DFT results

Within r2SCAN+rVV10 with HSE06 band edges, a Pbam Pb₃O₄(100)/Ia3̄ Mg₃P₂(110) junction is found to have a valence band offset (Pb₃O₄ relative to Mg₃P₂) of -1.14 eV and a conduction band offset (Pb₃O₄ relative to Mg₃P₂) of -1.63 eV. Within r2SCAN+rVV10 with HSE06 band edges, the 2D heterostructure PtSTe/W₀.₅Mo₀.₅Se₂ (remark: this method failed a lab check: barrier for holes) is found to have a valence band offset (W0.5Mo0.5Se2 relative to PtSTe) of -0.406 eV. a Zr₅Si₃/Si(111) Schottky junction, with Zn segregated at the interface was studied in DFT-r2SCAN, where its interfacial energy equals 0.95 J m⁻². Within r2SCAN with HSE06 band edges, Ti5Si3 on O-terminated diamond(111) (remark: this method failed its lab check) is found to have an electron Schottky barrier of 3.15 eV and a hole Schottky barrier of 2.15 eV. a SrSi/H-terminated diamond(110) Schottky junction was studied in r2SCAN with HSE06 band edges (remark: this method failed its lab check), where its electron Schottky barrier equals 3.33 eV and its hole Schottky barrier equals 1.97 eV. Within r2SCAN+rVV10, I-42d SiO2(100) on Pm-3m NiAl(110) (remark: this method missed its lab check) is found to have an out-of-plane static dielectric constant of the film of 3.77. Within r2SCAN+rVV10 with HSE06 band edges, a Pmc2₁ AlGaN₂(010) [wurtzite (10-10)]/C2/c ZnSiO₃(100) junction is found to have a valence band offset (AlGaN₂ relative to ZnSiO₃) of 1.31 eV and a conduction band offset (AlGaN₂ relative to ZnSiO₃) of 0.15 eV. the Pb₀.₅Ba₀.₅ZrO₃–SrSnO₃ heterointerface on a (001) BaSnO₃ substrate was studied in a dielectric-dependent hybrid + spin-orbit coupling, where its valence band offset (Pb0.5Ba0.5ZrO3 relative to SrSnO3) equals 1.117 eV, its computed energy gap of Pb0.5Ba0.5ZrO3 equals 4.289 eV and its computed energy gap of SrSnO₃ equals 3.928 eV. an amorphous Ga₀.₆Ge₀.₄O₁.₇/GaN stack was studied in dielectric-dependent PBE0 (remark: a learned potential made the glass), where its computed insulator bandgap E_g equals 5.678 eV. Within DFT-r2SCAN, Sc on 6H-SiC(000-1) is found to have an interfacial energy of -0.89 J m⁻². Within r2SCAN+rVV10, Cu(111) on HfO2(111) (baddeleyite structure) (remark: this method failed a lab check: a work of adhesion's change between two substrates) is found to have an ideal work of separation of 1.00 J m⁻², a work of adhesion W_ad (at most 2γ_metal) of 1.00 J m⁻² and an equilibrium contact angle of 118 °. the crystalline Hf₃Nb/amorphous HfO₂ interface, with 4.5 interfacial O atoms per nm² was studied in DFT-r2SCAN (remark: a learned potential made the glass), where its vacuum work function of the separated metal slab equals 3.946 eV and its unrelaxed work of separation equals 3.326 J m⁻². Within r2SCAN+rVV10, Pm-3m NbRh3(100) on Fd-3m MgIn2S4(100) is found to have a minimum atom–atom distance between film and substrate of 2.31 Å and an interface dipole barrier of -0.87 eV. the 2D heterostructure WTeSe/GeSe was studied in r2SCAN+rVV10, where its interlayer adhesion energy equals 19.62 meV Å⁻², its van der Waals gap equals 3.35 Å and its interfacial dipole step ΔV equals -0.041 eV. C in place of Si at the interface of SiO2 on Si(110), graded model (1.59×10¹⁴ per cm²) was studied in DFT-r2SCAN (remark: an idealized interface; this method failed its lab check), where its E_seg (from bulk Si) equals -0.46 eV and its dopant-induced potential step at the SiO₂/Si interface (positive when SiO₂ bands rise relative to Si) equals 0.00 eV. Within r2SCAN with HSE06 band edges, a V₅Si₃/InGaAs₂(110) Schottky junction (remark: this method failed its lab check) is found to have an electron Schottky barrier of -0.11 eV and a hole Schottky barrier of 0.63 eV. Within DFT-r2SCAN, the largely disordered VY/amorphous Al₂O₃ interface, with 4.5 interfacial O atoms per nm² (remark: a learned potential made the glass; this method failed its lab check) is found to have an effective work function of 3.007 eV. Within HSE06 + spin-orbit coupling, the Al₀.₃₁₂₅Ga₀.₆₈₇₅As₀.₃₇₅Sb₀.₆₂₅–Al₀.₁₈₇₅Ga₀.₈₁₂₅As₀.₁₂₅Sb₀.₈₇₅ heterointerface on a (001) AlAs₀.₆₂₅Sb₀.₃₇₅ substrate is found to have a conduction band offset (Al₀.₁₈₇₅Ga₀.₈₁₂₅As₀.₁₂₅Sb₀.₈₇₅ relative to Al₀.₃₁₂₅Ga₀.₆₈₇₅As₀.₃₇₅Sb₀.₆₂₅) of -0.042 eV, a valence band offset (Al₀.₃₁₂₅Ga₀.₆₈₇₅As₀.₃₇₅Sb₀.₆₂₅ relative to Al₀.₁₈₇₅Ga₀.₈₁₂₅As₀.₁₂₅Sb₀.₈₇₅) of -0.275 eV, a computed energy gap of Al₀.₃₁₂₅Ga₀.₆₈₇₅As₀.₃₇₅Sb₀.₆₂₅ of 1.128 eV and a computed energy gap of Al₀.₁₈₇₅Ga₀.₈₁₂₅As₀.₁₂₅Sb₀.₈₇₅ of 0.811 eV. Within HSE06 + spin-orbit coupling, the Al₀.₃₇₅In₀.₆₂₅P–Ga₀.₈₇₅In₀.₁₂₅As heterointerface on a (001) In₀.₁₂₅Al₀.₈₇₅As substrate is found to have a conduction band offset (Ga0.875In0.125As relative to Al0.375In0.625P) of -0.562 eV, a valence band offset (Al0.375In0.625P relative to Ga0.875In0.125As) of -0.661 eV, a computed energy gap of Al0.375In0.625P of 2.245 eV and a computed energy gap of Ga0.875In0.125As of 1.023 eV. Within r2SCAN with HSE06 band edges, Hf on CdZnTe2(110) (remark: this method failed a lab check: a barrier's change between two contacts on one III–V crystal; this method failed a lab check: a barrier's change between two nitrides or other such compounds on Si or Ge) is found to have an electron Schottky barrier of 0.39 eV and a hole Schottky barrier of 1.09 eV. Im3̄m Na(100)/Fm3̄m ScN(100) was studied in r2SCAN+rVV10, where its minimum atom–atom distance between film and substrate equals 2.49 Å and its interface dipole barrier equals -0.43 eV. Within HSE06 + spin-orbit coupling, the Zn₀.₁₂₅Mg₀.₈₇₅Se₀.₅Te₀.₅–Mg₀.₃₁₂₅Zn₀.₆₈₇₅Te heterointerface on a (001) GaSb substrate is found to have a conduction band offset (Mg0.3125Zn0.6875Te relative to Zn0.125Mg0.875Se0.5Te0.5) of 0.241 eV, a valence band offset (Zn0.125Mg0.875Se0.5Te0.5 relative to Mg0.3125Zn0.6875Te) of -0.728 eV, a computed energy gap of Zn₀.₁₂₅Mg₀.₈₇₅Se₀.₅Te₀.₅ of 2.698 eV and a computed energy gap of Mg0.3125Zn0.6875Te of 2.211 eV. Within DFT-r2SCAN, an amorphous Zr₀.₇Al₀.₃O₁.₈₅/Ge stack (remark: a learned potential made the glass; this method failed its lab check) is found to have a gate insulator density ρ_ins of 4.710 g/cm³ and a gate dielectric optical permittivity ε_opt of 4.056. Within r2SCAN+rVV10, PbWO₄(001) (scheelite structure) covered by In(101) (remark: this method failed a lab check: a work of adhesion's change between two substrates) is found to have an ideal work of separation of 0.41 J m⁻², a work of adhesion W_ad (at most 2γ_metal) of 0.41 J m⁻² and an equilibrium contact angle of 102 °.